Computed values

* FePt5 (space group Cmmm): r2SCAN Fe magnetic moment 3.56 μ_B
* Pd₃IrSr₂As₄ (space group P4̄m2, tetragonal): r2SCAN Ir magnetic moment 0.12 μ_B
* Na4LiPa3Te8 (space group R-3m): r²SCAN+rVV10 Pa magnetic moment 1.21 μ_B
* USrCsBr₆ (space group P3̄1c, trigonal): r²SCAN+U U magnetic moment 2.79 μ_B
* CoFe₃P₂ (space group Pmc2₁, orthorhombic): r2SCAN Co magnetic moment 1.33 μ_B
* GdSeO₃F (space group P1̄, triclinic): r2SCAN Gd magnetic moment 6.84 μ_B
* IrPdMnO₆ (space group P3̄1c, trigonal): r²SCAN+U Mn magnetic moment 3.85 μ_B, Pd magnetic moment 0.04 μ_B, Ir magnetic moment -0.87 μ_B, O magnetic moment -0.18 μ_B
* Ru₂FeV₅ (space group I4/mmm, tetragonal): r2SCAN Fe magnetic moment 2.22 μ_B, Ru magnetic moment 0.18 μ_B
* KNpAs₂O₈ (space group C2/m, monoclinic): r²SCAN+U Np magnetic moment 1.81 μ_B
* RhMnTa₂ (space group P4/mmm, tetragonal): r2SCAN Ta magnetic moment -0.18 μ_B, Mn magnetic moment 3.28 μ_B, Rh magnetic moment -0.10 μ_B
* VPbCsI₆ (space group P1, triclinic): r²SCAN+U+rVV10 V magnetic moment 2.00 μ_B
* AlMn₅Ti₄ (space group P4/mmm, tetragonal): r2SCAN Al magnetic moment -0.13 μ_B
* NbGdNaKO₅ (space group P4/nmm, tetragonal): r2SCAN Gd magnetic moment 6.90 μ_B
* Al₂Fe₉Nb (space group P4/mmm, tetragonal): r2SCAN Nb magnetic moment -0.78 μ_B, Al magnetic moment -0.16 μ_B
* MoLi₇O₆ (space group P1, triclinic): r²SCAN+U Mo magnetic moment 0.52 μ_B
* CuFe₂MnN (space group P4/mmm, tetragonal): r2SCAN Mn magnetic moment 3.14 μ_B, Fe magnetic moment 2.50 μ_B, Cu magnetic moment 0.08 μ_B